[DFT (PBEsol)] La4YIn5 (P4/mmm), (101) surface, 11.2 Å film: density of states within about 0.2 eV of the Fermi level = 1.064 states/eV per atom